Formula	Symmetry	Functional	Atomic volume [Å^3/atom]
Sc₆NiSi₃	No. 38	DFT (r2SCAN)	19